{"formula": "FeNi12In3", "sg": "P4/mmm", "xc": "r2SCAN + SOC", "iron orbital moment m_orb for S ∥ c [Bohr magnetons]": 0.052, "orbital moment of Fe for a-axis magnetisation [Bohr magnetons]": 0.049}
{"formula": "rhombohedral SrNiF6", "sg": "R-3m", "case": "manganese-for-nickel substitution, under the most favorable growth conditions for the defect", "xc": "r2SCAN with HSE06 band edges", "defect formation energy of the +3 charge state for EF at the valence band edge [eV]": -1.02}
{"formula": "2H-MoS2", "sg": "P6_3/mmc", "case": "nitrogen-for-sulfur substitution neighboring a rhenium-for-molybdenum substitution", "xc": "HSE", "remark": "the donor level of Re_Mo is probably too deep", "complex binding energy (Fermi energy at the valence band edge, > 0 is attractive) [eV]": 0.29, "complex binding energy (Fermi energy at the conduction band edge, > 0 is attractive) [eV]": 0.16}
{"formula": "rhombohedral BiInO3", "sg": "R3c", "xc": "r²SCAN", "298 K rms displacement ⟨u_c²⟩^(1/2) of bismuth atoms [Å]": 0.081, "square root of the mean-square displacement (MSD) of Bi along an axis normal to c at 298 K [Å]": 0.088, "298 K rms displacement ⟨u_c²⟩^(1/2) of indium atoms [Å]": 0.078, "square root of the mean-square displacement (MSD) of In along an axis normal to c at 298 K [Å]": 0.075, "298 K rms displacement ⟨u_c²⟩^(1/2) of oxygen atoms [Å]": 0.093, "square root of the mean-square displacement (MSD) of O along an axis normal to c at 298 K [Å]": 0.095}
{"formula": "hexagonal Y3RhIrPtZn3", "sg": "P-6", "xc": "r²SCAN", "Vzz(Ir) [×10²¹ V/m²]": 26.9, "asymmetry parameter of the electric field gradient at Ir": 0.00}
{"formula": "Mg2SiO4", "sg": "Fd-3m", "case": "P on Si's site, in the growth that favours it most", "xc": "r2SCAN with HSE06 band edges", "defect formation energy E^f for a mid-gap Fermi level [eV]": 0.36}
{"formula": "trigonal RbNaBiF6", "sg": "P-31c", "xc": "r²SCAN", "density of states effective mass for electrons [m0]": 7.8, "Nc at 300 K [per cm³]": 5.5e+20, "energy distance to the next-lowest conduction band with the same spin orientation [eV]": 0.00, "effective mass (holes) [m0]": 22, "DOS effective mass m*_DOS (holes) [m0]": 18, "Nv at 300 K [per cm³]": 1.9e+21}
{"formula": "tetragonal LaYSc", "sg": "P4/nmm", "xc": "r²SCAN", "position of the highest-frequency peak in the scandium NQR spectrum [MHz]": 1.85}
{"formula": "orthorhombic GaCrS3", "sg": "Pnma", "xc": "r²SCAN", "Néel temperature TN [K]": 99, "fastest spin-wave speed [km s⁻¹]": 4.3}
{"formula": "Mn3CrP6Te2O24", "sg": "P1", "xc": "HSE", "computed band gap [eV]": 2.63}
{"formula": "orthorhombic CaZrO3", "sg": "Pnma", "case": "Fe on Zr's site, in the growth that favours it most", "xc": "r2SCAN with HSE06 band edges", "defect formation energy of the +2 charge state for EF at the valence band edge [eV]": -1.75, "defect formation energy of the +1 charge state for EF at the valence band edge [eV]": -1.02, "defect formation energy of the 0 charge state for EF at the valence band edge [eV]": 0.98}
{"formula": "cubic YAlF6", "sg": "Fm-3m", "case": "titanium-for-aluminum substitution, under the most favorable growth conditions for the defect", "xc": "r2SCAN with HSE06 band edges", "defect formation energy of the +1 charge state for EF at the valence band edge [eV]": -5.40, "defect formation energy of the 0 charge state for EF at the valence band edge [eV]": 0.28, "defect formation energy of the -1 charge state for EF at the valence band edge [eV]": 8.70, "defect formation energy of the -2 charge state for EF at the valence band edge [eV]": 18.39}
{"formula": "trigonal SrErNpO6", "sg": "P-31c", "xc": "r²SCAN", "remark": "4f levels left out", "spin-orbit-corrected formation energy per atom [eV atom⁻¹]": -3.249}
{"formula": "hexagonal Y3PdPt2Sn3", "sg": "P-62m", "xc": "r²SCAN", "Vzz(Pt) [×10²¹ V/m²]": 27.0, "asymmetry parameter of the electric field gradient at Pt": 0.00}
{"formula": "tetragonal Li4Mg2HgTl", "sg": "P-4m2", "xc": "r²SCAN", "Vzz(Hg) [×10²¹ V/m²]": 0.51, "asymmetry parameter of the electric field gradient at Hg": 0.00}
{"formula": "tetragonal LaNbO4", "sg": "I4_1/a", "case": "negative charge carriers (e⁻)", "xc": "HSE06 + SOC", "Seebeck coefficient at 600 K and a carrier concentration of 1e+18 cm⁻³ [μV/K]": -802, "Seebeck coefficient at 600 K and a carrier concentration of 1e+19 cm⁻³ [μV/K]": -603, "Seebeck coefficient at 600 K and a carrier concentration of 1e+20 cm⁻³ [μV/K]": -405, "Seebeck coefficient at 600 K and a carrier concentration of 1e+21 cm⁻³ [μV/K]": -208}
{"formula": "I-42d SiO2(101) on C2/c SnNb2O6(001)", "xc": "r2SCAN+rVV10", "work of separation [J/m^2]": 1.54, "interface dipole (ID) [eV]": -0.15}
{"formula": "orthorhombic Sr3Al2Si2", "sg": "Immm", "case": "negative charge carriers (e⁻)", "xc": "HSE06 + SOC", "Seebeck coefficient at 300 K and a carrier concentration of 1e+19 cm⁻³ [μV/K]": -1}
{"formula": "Mg2Rh5GaB2", "sg": "P4/mbm", "xc": "r2SCAN + SOC", "remark": "The undoped crystal's own electrons and holes change the coefficient by 10 μV/K or more up to 10²¹ per cm³ at 300 K, up to 10²¹ at 600 K and up to 10²¹ at 900 K, and the second set's often at heavier doping and lower temperature too. Those values hang on the overlap, and on giving electrons and holes the same relaxation time. r2SCAN can close a real gap", "Seebeck coefficient S (undoped, DOS scattering, 300 K) [μV/K]": 7, "Seebeck coefficient S (undoped, DOS scattering, 600 K) [μV/K]": 12}
{"formula": "junction between Al0.4375In0.5625P and AlAs grown on GaAs(110)", "xc": "HSE06 + SOC", "CBO (AlAs − Al0.4375In0.5625P) [eV]": -0.068}
{"formula": "monoclinic C14H12Cl2N2O2Os", "sg": "C2/c", "xc": "r2SCAN+rVV10", "asymmetry parameter of the electric field gradient at N": 0.20, "Vzz(Os) [×10²¹ V/m²]": 36.6, "asymmetry parameter of the electric field gradient at Os": 0.00}
{"formula": "monoclinic La3SbAsO", "sg": "P2_1/m", "xc": "r2SCAN+rVV10", "absolute value of the nuclear quadrupole coupling constant of arsenic [MHz]": 15.8, "position of the highest-frequency peak in the arsenic NQR spectrum [MHz]": 8.86, "Vzz(O) [×10²¹ V/m²]": 0.44, "asymmetry parameter of the electric field gradient at O": 0.15, "absolute value of the nuclear quadrupole coupling constant of oxygen [MHz]": 0.274, "position of the highest-frequency peak in the oxygen NQR spectrum [MHz]": 0.082}
{"formula": "tetragonal TaMn2Fe5", "sg": "I4/mmm", "xc": "r2SCAN + SOC", "tantalum orbital moment m_orb for S ∥ c [Bohr magnetons]": -0.003, "manganese orbital moment m_orb for S ∥ c [Bohr magnetons]": 0.009, "orbital moment of Ta for a-axis magnetisation [Bohr magnetons]": -0.020, "orbital moment of Mn for a-axis magnetisation [Bohr magnetons]": 0.012}
{"formula": "Ba4Pd2In3", "sg": "C2/m", "xc": "r²SCAN", "mean atomic volume [Å³ per atom]": 34.3}
{"formula": "GaSb", "case": "beryllium-for-gallium substitution neighboring a gallium-site vacancy", "xc": "HSE", "remark": "Be_Ga–v_Ga can rearrange into a lower defect", "(-1/-2) level relative to the valence band maximum [eV]": 0.18, "(-1/-2) level's depth below the conduction band minimum [eV]": 0.57}
{"formula": "orthorhombic BaSbO(BO3)", "sg": "Pnma", "case": "barium-on-antimony antisite, under the most favorable growth conditions for the defect", "xc": "r2SCAN with HSE06 band edges", "defect formation energy E^f for a mid-gap Fermi level [eV]": 1.42}
{"formula": "orthorhombic CaIrIn", "sg": "Pnma", "xc": "r²SCAN", "absolute value of the nuclear quadrupole coupling constant of iridium [MHz]": 180, "position of the highest-frequency peak in the iridium NQR spectrum [MHz]": 102}
{"formula": "cubic K2B12H12", "sg": "Fm-3", "case": "absolute temperature 300 K", "xc": "r²SCAN", "median mean free path of heat carriers [nm]": 5.5, "median lifetime of the phonons responsible for heat conduction [ps]": 2.0}
{"formula": "P-4m2 InGaSb2(001) [zincblende (100)] on F-43m AlSb(100), fit 2", "xc": "r2SCAN+rVV10", "work of separation [J/m^2]": 1.85}
{"formula": "orthorhombic Ba3Pt2Sb3", "sg": "Cmcm", "xc": "r2SCAN+rVV10", "Vzz(Pt) [×10²¹ V/m²]": 33.0, "asymmetry parameter of the electric field gradient at Pt": 0.27}
{"formula": "tetragonal Ti2PdPt2", "sg": "P4/mbm", "xc": "r²SCAN", "absolute value of the nuclear quadrupole coupling constant of palladium [MHz]": 31.7, "position of the highest-frequency peak in the palladium NQR spectrum [MHz]": 9.51, "Vzz(Pt) [×10²¹ V/m²]": 19.6, "asymmetry parameter of the electric field gradient at Pt": 0.09}
{"formula": "hexagonal BaAuO2", "sg": "P6_3/mmc", "case": "197Au Mössbauer parameters", "xc": "r²SCAN", "Mössbauer quadrupole splitting of gold [mm/s]": -5.84, "Vzz(Au) [×10²¹ V/m²]": -55.1, "asymmetry parameter of the electric field gradient at Au": 0.00}